Relaxed structures from a DFT study of Cd on Zn's site at the perfect screw dislocation in ZnTe (F-43m)

They can include metastable forms and reference structures, such as a clean host or a free molecule. Learned potentials proposed many of the starting structures, and made any amorphous part.

Carriers that the clean core traps (288 Te and 288 Zn atoms, charge +1), relaxed in r2SCAN:
576
Lattice="22.9788 -21.1906 2.1604 22.2197 21.1906 -2.162 0 0 17.2967" pbc="T T T"
Zn 32.45 11.055 -1.019
Te 14.891 10.085 -0.878
Zn 14.905 7.435 -0.756
Te 29.932 10.223 -0.794
Zn 17.392 10.961 -0.704
Te 17.391 13.606 -0.707
Zn 27.396 14.601 -0.67
Te 19.932 6.574 -0.566
Te 27.438 6.682 -0.582
Te 22.414 10.139 -0.606
Zn 24.904 11.052 -0.631
Te 24.901 13.7 -0.585
Zn 19.879 14.514 -0.583
Zn 22.417 7.492 -0.529
Zn 19.956 3.927 -0.372
Zn 27.441 4.046 -0.404
Te 19.86 17.161 -0.442
Zn 22.337 18.081 -0.394
Te 24.979 3.107 -0.308
Te 22.243 20.724 -0.108
Zn 36.581 0.325 -0.033
Zn 25.081 0.473 0.042
Te 22.626 -0.465 0.057
Te 30.054 -0.405 0.122
Zn 17.654 0.375 0.06
Te 15.211 -0.554 0.152
Zn 22.717 -3.108 0.342
Te 6.104 3.156 0.34
Te 27.765 -3.93 0.449
Zn 38.77 3.884 0.511
Zn 15.233 -3.171 0.564
Zn 30.28 -3.084 0.566
Zn 8.553 4.102 0.642
Te 36.291 2.954 0.742
Te 8.593 6.724 0.766
Te 32.827 -7.487 0.863
Zn 12.749 -6.668 0.967
Te 12.745 -4.037 0.971
Zn 33.719 7.532 1.033
Te 11.114 10.145 1.023
Zn 35.349 -6.664 1.144
Te 35.346 -4.027 1.128
Zn 11.124 7.495 1.128
Te 33.713 10.172 1.113
Te 10.226 -7.486 1.251
Zn 13.63 10.98 1.251
Te 13.686 2.946 1.412
Te 16.161 6.531 1.445
Te 31.192 6.736 1.363
Zn 28.667 11.097 1.393
Zn 16.131 14.472 1.447
Zn 37.848 -3.18 1.542
Zn 7.665 -3.081 1.543
Zn 31.147 4.116 1.488
Te 18.655 10.083 1.473
Te 26.172 10.193 1.523
Te 28.671 13.743 1.464
Zn 16.17 3.869 1.638
Te 23.687 6.63 1.645
Zn 18.655 7.433 1.57
Zn 26.17 7.549 1.581
Zn 21.145 10.997 1.55
Te 21.144 13.646 1.575
Zn 23.632 14.559 1.591
Te 5.154 -3.937 1.657
Te 23.608 17.208 1.742
Te 21.239 3.057 1.826
Te 28.706 3.158 1.774
Zn 23.71 3.987 1.83
Te 37.849 -0.574 2.045
Te 7.421 -0.412 1.965
Zn 40.283 0.375 2.072
Zn 2.478 0.473 2.066
Te 18.915 -0.51 2.245
Te 26.346 -0.423 2.236
Zn 13.816 0.316 2.21
Zn 21.369 0.423 2.189
Zn 28.785 0.544 2.236
Zn 24.086 -17.203 2.446
Zn 9.682 0.696 2.445
Te 21.615 -18.133 2.456
Te 23.99 -3.978 2.528
Zn 18.974 -3.152 2.541
Zn 4.837 4.042 2.516
Te 24.062 -14.558 2.633
Zn 26.475 -3.069 2.572
Te 40.085 3 2.597
Zn 19.041 -13.746 2.713
Zn 26.546 -13.642 2.696
Zn 21.527 -10.187 2.727
Te 21.524 -7.537 2.698
Zn 24.013 -6.628 2.683
Te 16.499 -4.062 2.716
Te 16.547 -14.648 2.848
Te 19.036 -11.095 2.803
Te 26.549 -10.995 2.754
Te 29.051 -7.447 2.811
Zn 16.51 -6.702 2.83
Te 31.579 -3.919 2.801
Te 9.864 3.255 2.835
Zn 29.044 -10.095 2.887
Zn 14.016 -10.204 3.034
Zn 31.565 -6.58 2.98
Te 34.252 -0.495 3.011
Zn 35.048 3.93 3.016
Te 14.01 -7.562 3.095
Te 34.995 6.584 3.118
Zn 11.502 -3.092 3.164
Te 36.605 -7.567 3.341
Zn 34.107 -3.088 3.271
Te 12.39 6.579 3.347
Zn 32.446 11.064 3.317
Te 11.643 -0.499 3.433
Te 14.889 10.081 3.446
Zn 8.964 -6.576 3.46
Zn 12.435 3.926 3.462
Zn 29.917 7.593 3.547
Te 29.929 10.229 3.534
Te 8.973 -3.918 3.632
Te 32.469 3.258 3.607
Zn 14.904 7.432 3.568
Zn 17.394 10.948 3.619
Te 17.396 13.59 3.613
Te 39.104 -4.082 3.71
Te 27.434 6.682 3.743
Te 22.412 10.14 3.718
Zn 24.902 11.053 3.693
Te 24.9 13.7 3.739
Zn 19.881 14.508 3.741
Zn 27.395 14.601 3.655
Te 19.93 6.575 3.758
Zn 22.416 7.493 3.794
Zn 41.577 -3.159 3.895
Zn 3.872 -3.071 3.86
Te 17.48 3.001 3.863
Zn 27.438 4.044 3.923
Te 19.866 17.153 3.88
Zn 22.34 18.079 3.929
Zn 32.283 0.699 3.987
Te 24.976 3.107 4.016
Zn 19.954 3.929 3.951
Te 41.53 -0.518 4.205
Te 3.732 -0.426 4.19
Zn 6.167 0.542 4.184
Te 22.249 20.721 4.222
Zn 36.408 0.319 4.27
Zn 43.979 0.422 4.253
Te 22.627 -0.465 4.379
Zn 17.653 0.375 4.382
Zn 25.084 0.472 4.361
Te 15.21 -0.554 4.476
Te 30.024 -0.414 4.459
Te 25.352 -18.083 4.585
Zn 20.338 -17.259 4.659
Te 20.239 -4.026 4.714
Zn 22.717 -3.108 4.666
Te 6.103 3.156 4.665
Te 20.312 -14.611 4.85
Zn 22.797 -13.695 4.809
Te 27.754 -3.937 4.775
Zn 38.774 3.864 4.826
Te 27.811 -14.51 4.86
Te 22.792 -11.047 4.884
Zn 25.282 -10.137 4.908
Te 25.28 -7.488 4.86
Zn 20.26 -6.673 4.858
Zn 27.775 -6.591 4.945
Zn 15.233 -3.171 4.888
Zn 30.266 -3.084 4.889
Zn 17.775 -10.223 4.983
Te 17.771 -7.577 4.98
Zn 8.552 4.101 4.967
Zn 15.289 -13.751 5.05
Zn 30.297 -13.607 5.063
Te 30.307 -10.969 5.073
Te 36.287 2.944 5.068
Te 8.591 6.723 5.09
Te 15.274 -11.103 5.163
Te 32.825 -7.492 5.188
Zn 32.826 -10.142 5.303
Zn 12.749 -6.668 5.293
Te 12.745 -4.036 5.296
Zn 33.731 7.494 5.335
Te 11.113 10.141 5.348
Te 33.717 10.145 5.428
Zn 35.348 -6.671 5.472
Te 35.346 -4.04 5.458
Zn 11.123 7.492 5.453
Te 10.225 -7.48 5.58
Zn 13.629 10.976 5.576
Te 13.686 2.945 5.737
Te 31.195 6.728 5.68
Zn 28.663 11.101 5.718
Zn 31.155 4.108 5.794
Te 16.161 6.53 5.77
Te 18.653 10.084 5.802
Te 26.169 10.194 5.848
Te 28.669 13.746 5.79
Zn 16.134 14.454 5.762
Zn 37.842 -3.187 5.861
Zn 7.665 -3.081 5.868
Zn 18.655 7.434 5.897
Zn 26.166 7.55 5.905
Zn 21.144 10.997 5.876
Te 21.142 13.645 5.903
Zn 23.63 14.558 5.916
Te 5.152 -3.937 5.982
Zn 16.171 3.868 5.963
Te 23.683 6.63 5.968
Te 21.235 3.057 6.149
Te 28.707 3.158 6.096
Te 23.605 17.207 6.069
Zn 23.705 3.987 6.152
Te 37.818 -0.578 6.292
Te 7.421 -0.412 6.29
Zn 40.256 0.366 6.387
Zn 2.481 0.473 6.393
Zn 13.817 0.316 6.535
Zn 21.366 0.422 6.509
Te 18.912 -0.511 6.568
Te 26.331 -0.426 6.563
Zn 28.765 0.544 6.562
Te 21.615 -18.134 6.785
Zn 24.086 -17.204 6.773
Zn 9.682 0.696 6.771
Zn 4.834 4.042 6.842
Te 23.985 -3.981 6.853
Zn 18.972 -3.154 6.864
Zn 26.47 -3.072 6.897
Te 40.072 2.992 6.927
Te 24.063 -14.559 6.959
Zn 19.036 -13.752 7.037
Zn 26.546 -13.643 7.022
Te 21.522 -7.54 7.023
Zn 24.01 -6.631 7.008
Te 16.497 -4.065 7.04
Te 19.033 -11.1 7.128
Te 26.548 -10.997 7.079
Zn 21.524 -10.19 7.051
Te 29.049 -7.45 7.135
Te 31.574 -3.922 7.121
Te 16.543 -14.662 7.17
Zn 29.043 -10.097 7.211
Zn 16.508 -6.705 7.154
Te 9.865 3.255 7.159
Zn 31.561 -6.58 7.302
Zn 14.013 -10.21 7.358
Te 14.008 -7.568 7.42
Te 34.259 -0.504 7.375
Zn 35.05 3.918 7.355
Te 34.995 6.573 7.441
Zn 11.502 -3.092 7.49
Zn 34.104 -3.099 7.595
Zn 32.45 11.05 7.631
Te 36.603 -7.574 7.668
Te 12.391 6.579 7.672
Zn 8.962 -6.573 7.788
Te 11.644 -0.499 7.758
Zn 12.436 3.927 7.786
Te 14.891 10.081 7.771
Te 32.462 3.259 7.925
Zn 14.905 7.432 7.893
Zn 29.918 7.591 7.862
Te 29.929 10.227 7.854
Zn 17.392 10.958 7.948
Te 17.39 13.601 7.946
Te 39.119 -4.108 8.006
Te 8.973 -3.916 7.958
Te 22.411 10.139 8.043
Zn 24.901 11.052 8.018
Zn 27.393 14.602 7.98
Te 19.93 6.575 8.084
Te 27.433 6.682 8.064
Zn 22.416 7.492 8.12
Te 24.899 13.7 8.064
Zn 19.877 14.513 8.066
Zn 41.578 -3.161 8.212
Zn 3.869 -3.072 8.185
Te 17.48 3 8.188
Zn 27.432 4.046 8.239
Te 19.857 17.158 8.209
Zn 32.277 0.703 8.299
Te 24.971 3.107 8.337
Zn 19.955 3.928 8.276
Zn 22.333 18.078 8.255
Te 41.514 -0.526 8.517
Te 3.732 -0.426 8.517
Zn 6.167 0.542 8.51
Te 22.24 20.721 8.542
Zn 36.474 0.237 8.596
Zn 43.96 0.417 8.571
Te 22.616 -0.468 8.703
Zn 17.654 0.374 8.707
Zn 25.068 0.473 8.683
Te 15.211 -0.556 8.801
Te 30.019 -0.414 8.779
Te 25.349 -18.084 8.912
Zn 20.326 -17.267 8.986
Te 20.235 -4.029 9.039
Zn 22.713 -3.111 8.99
Te 6.105 3.156 8.989
Zn 22.792 -13.699 9.133
Te 27.753 -3.938 9.099
Te 20.307 -14.617 9.174
Te 27.81 -14.511 9.186
Te 22.79 -11.05 9.209
Zn 25.28 -10.139 9.233
Te 25.279 -7.49 9.185
Zn 20.257 -6.676 9.183
Zn 15.233 -3.173 9.212
Zn 30.265 -3.083 9.209
Zn 38.75 3.858 9.16
Zn 17.772 -10.228 9.307
Te 17.769 -7.581 9.305
Zn 27.774 -6.591 9.269
Zn 8.553 4.102 9.291
Zn 15.288 -13.76 9.372
Zn 30.296 -13.608 9.388
Te 30.306 -10.97 9.398
Te 36.279 2.906 9.402
Te 8.593 6.724 9.415
Te 15.273 -11.11 9.486
Te 32.823 -7.495 9.51
Zn 32.825 -10.144 9.627
Zn 12.748 -6.671 9.617
Te 12.745 -4.039 9.62
Zn 33.731 7.492 9.656
Te 11.115 10.145 9.672
Zn 35.342 -6.669 9.795
Te 35.357 -4.043 9.775
Zn 11.125 7.495 9.778
Te 33.717 10.142 9.75
Te 10.226 -7.49 9.9
Zn 13.632 10.979 9.9
Te 31.191 6.732 9.999
Zn 28.665 11.098 10.041
Zn 37.876 -3.173 10.129
Te 13.687 2.945 10.061
Zn 31.139 4.115 10.1
Te 16.162 6.531 10.095
Te 18.654 10.086 10.127
Te 28.67 13.744 10.113
Zn 16.133 14.483 10.1
Zn 7.663 -3.08 10.193
Zn 18.655 7.436 10.221
Zn 26.169 7.549 10.229
Te 26.171 10.193 10.172
Zn 21.144 10.998 10.201
Te 21.141 13.647 10.227
Zn 23.629 14.559 10.241
Te 5.152 -3.937 10.307
Zn 16.171 3.869 10.287
Te 23.685 6.63 10.293
Te 28.695 3.158 10.414
Te 23.604 17.208 10.393
Te 21.237 3.056 10.475
Zn 23.708 3.987 10.478
Te 37.777 -0.646 10.649
Te 7.422 -0.412 10.616
Zn 40.179 0.311 10.686
Zn 2.474 0.471 10.716
Zn 21.366 0.421 10.838
Te 18.913 -0.512 10.895
Te 26.317 -0.43 10.883
Zn 13.817 0.316 10.859
Zn 28.745 0.543 10.872
Te 21.603 -18.139 11.113
Zn 24.075 -17.207 11.099
Zn 9.682 0.696 11.095
Te 23.982 -3.983 11.177
Zn 18.971 -3.155 11.19
Zn 26.467 -3.075 11.219
Zn 4.836 4.043 11.165
Te 24.058 -14.562 11.284
Zn 26.543 -13.643 11.346
Te 21.519 -7.543 11.347
Zn 24.008 -6.633 11.332
Te 40.047 2.96 11.252
Zn 19.03 -13.758 11.361
Te 26.549 -10.997 11.403
Zn 21.521 -10.194 11.375
Te 16.497 -4.066 11.365
Te 31.589 -3.909 11.439
Te 16.538 -14.668 11.496
Te 19.03 -11.105 11.452
Zn 29.044 -10.094 11.535
Te 29.054 -7.445 11.459
Zn 16.507 -6.706 11.479
Te 9.865 3.256 11.483
Zn 31.568 -6.571 11.622
Zn 35.018 3.896 11.646
Zn 14.013 -10.214 11.681
Te 14.008 -7.57 11.743
Te 34.327 -0.45 11.715
Zn 11.502 -3.092 11.812
Te 34.987 6.561 11.763
Zn 34.12 -3.058 11.89
Te 36.61 -7.57 11.989
Te 12.392 6.58 11.995
Zn 32.45 11.055 11.952
Zn 8.963 -6.577 12.107
Te 11.644 -0.499 12.081
Zn 12.436 3.928 12.11
Te 14.891 10.083 12.096
Te 32.435 3.246 12.226
Zn 14.905 7.434 12.217
Zn 29.92 7.59 12.187
Te 29.93 10.226 12.178
Te 8.973 -3.919 12.28
Zn 17.393 10.959 12.272
Zn 24.903 11.052 12.342
Te 17.393 13.604 12.271
Zn 27.395 14.601 12.303
Te 39.101 -4.075 12.35
Te 19.931 6.575 12.408
Te 27.436 6.681 12.39
Zn 22.417 7.493 12.444
Te 22.413 10.14 12.367
Te 24.9 13.7 12.388
Zn 19.879 14.513 12.391
Zn 41.567 -3.161 12.546
Zn 3.869 -3.071 12.509
Zn 32.221 0.675 12.497
Te 17.481 3.001 12.513
Te 19.86 17.159 12.533
Zn 19.956 3.928 12.601
Zn 27.437 4.044 12.566
Zn 22.336 18.08 12.579
Te 24.975 3.106 12.664
Te 41.503 -0.515 12.829
Te 3.73 -0.426 12.84
Zn 6.165 0.542 12.833
Zn 43.956 0.416 12.893
Te 22.239 20.723 12.864
Te 22.622 -0.467 13.031
Zn 17.654 0.375 13.032
Zn 25.077 0.473 13.014
Te 15.211 -0.555 13.125
Te 29.992 -0.423 13.091
Te 25.351 -18.084 13.233
Zn 20.299 -17.279 13.313
Zn 22.714 -3.111 13.316
Te 6.105 3.157 13.312
Te 20.237 -4.029 13.363
Te 27.752 -3.942 13.422
Te 20.297 -14.627 13.499
Te 27.811 -14.509 13.509
Zn 22.784 -13.705 13.458
Te 22.787 -11.055 13.533
Te 25.278 -7.492 13.509
Zn 20.256 -6.677 13.507
Zn 15.233 -3.172 13.536
Zn 30.262 -3.087 13.52
Zn 38.755 3.833 13.479
Zn 17.769 -10.23 13.631
Zn 25.278 -10.142 13.557
Te 17.768 -7.583 13.629
Zn 27.773 -6.595 13.592
Zn 8.553 4.103 13.614
Zn 15.279 -13.765 13.694
Zn 30.297 -13.604 13.712
Te 30.31 -10.965 13.721
Te 8.593 6.725 13.738
Te 15.27 -11.114 13.811
Te 32.829 -7.484 13.833
Zn 35.661 0.402 13.783
Te 36.19 3.032 13.815
Zn 32.828 -10.137 13.95
Zn 12.748 -6.67 13.939
Te 12.745 -4.038 13.943
Zn 33.731 7.501 13.973
Te 11.116 10.148 13.995
Zn 35.353 -6.672 14.114
Te 35.366 -4.031 14.078
Zn 11.125 7.497 14.101
Te 33.716 10.151 14.071
Te 10.226 -7.487 14.223
Zn 13.632 10.983 14.224
Te 31.197 6.729 14.322
Te 13.687 2.946 14.385
Zn 31.15 4.11 14.423
Te 16.162 6.531 14.418
Te 18.655 10.085 14.45
Zn 28.667 11.097 14.365
Te 28.671 13.743 14.437
Zn 16.132 14.487 14.418
Zn 37.852 -3.159 14.502
Zn 7.664 -3.081 14.515
Zn 18.656 7.435 14.545
Te 26.172 10.193 14.496
Zn 21.145 10.998 14.525
Te 5.152 -3.937 14.63
Zn 16.172 3.869 14.611
Te 23.687 6.63 14.617
Zn 26.17 7.549 14.554
Te 21.143 13.647 14.551
Zn 23.631 14.559 14.565
Te 28.708 3.159 14.743
Te 23.606 17.208 14.717
Te 21.239 3.056 14.799
Zn 23.71 3.987 14.803
Te 7.421 -0.412 14.938
Te 37.834 -0.541 14.962
Zn 40.28 0.402 15.014
Zn 2.474 0.473 15.039
Te 18.914 -0.511 15.219
Te 26.336 -0.425 15.214
Zn 13.817 0.317 15.183
Zn 21.368 0.422 15.163
Zn 28.769 0.547 15.212
Te 21.609 -18.137 15.429
Zn 24.081 -17.205 15.418
Zn 9.682 0.696 15.418
Te 23.988 -3.981 15.501
Zn 18.972 -3.153 15.514
Zn 26.473 -3.071 15.544
Zn 4.836 4.043 15.488
Te 24.061 -14.56 15.606
Te 40.079 3.01 15.576
Zn 19.019 -13.764 15.683
Zn 26.545 -13.642 15.669
Te 26.551 -10.995 15.727
Zn 21.519 -10.195 15.698
Te 21.521 -7.543 15.67
Zn 24.01 -6.632 15.656
Te 16.497 -4.064 15.689
Te 16.523 -14.681 15.82
Te 19.028 -11.109 15.775
Te 29.056 -7.443 15.783
Zn 16.508 -6.704 15.802
Te 31.586 -3.907 15.764
Te 9.865 3.256 15.807
Zn 29.046 -10.092 15.859
Zn 14.013 -10.208 16.003
Zn 31.571 -6.574 15.95
Zn 35.031 4.026 16.034
Te 14.009 -7.566 16.066
Zn 11.502 -3.092 16.136
Te 34.326 -0.478 16.087
Te 34.984 6.652 16.118
Zn 34.129 -3.13 16.199
Te 36.608 -7.563 16.314
Te 12.391 6.581 16.319
Zn 8.964 -6.576 16.431
Te 11.644 -0.499 16.405
Zn 12.436 3.928 16.434
Zn 29.924 7.587 16.513
Te 8.974 -3.918 16.604
Te 32.46 3.309 16.577
Te 39.102 -4.063 16.681
Zn 3.87 -3.071 16.833
Te 17.481 3.001 16.837
Zn 41.577 -3.154 16.865
Zn 32.273 0.765 16.891
Te 41.509 -0.51 17.163
Te 3.731 -0.426 17.162
Zn 43.965 0.422 17.219
Zn 6.166 0.542 17.156
Te 25.351 -18.083 17.555
Zn 20.338 -17.255 17.627
Te 20.24 -4.025 17.687
Te 20.308 -14.609 17.82
Te 27.812 -14.509 17.832
Zn 22.795 -13.694 17.78
Te 25.284 -7.485 17.832
Zn 20.26 -6.672 17.83
Te 22.792 -11.046 17.856
Zn 25.283 -10.135 17.88
Zn 27.78 -6.586 17.917
Zn 15.293 -13.742 18.022
Zn 30.298 -13.605 18.035
Te 30.309 -10.967 18.045
Zn 17.777 -10.22 17.954
Te 17.773 -7.575 17.952
Te 15.277 -11.094 18.134
Zn 32.828 -10.139 18.275
